Simulation summary

Formula & System & Method & Remark & Atomic-sphere-projected spin magnetic moment of the aluminum at 40.81 fs into the trajectory [μB] & Atomic-sphere-projected spin magnetic moment of the aluminum at 48.31 fs into the trajectory [μB] & Atomic-sphere-projected spin magnetic moment of the aluminum at 57.94 fs into the trajectory [μB] & Atomic-sphere-projected spin magnetic moment of the aluminum at 68.18 fs into the trajectory [μB] \\
\hline
reconstructed amorphous Al2O3 with F & recoil ejection of Al from the surface, kick along the outward normal to Al, 3 Al-O and 1 Al-F bonds to the surface, 2.74 Å below the highest atom, 1.11 nm² cell at 0 K, one trajectory at 20.64 eV recoil & r2SCAN molecular dynamics & a learned potential made the glass & 0.00 & 0.00 & 0.00 & 0.00 \\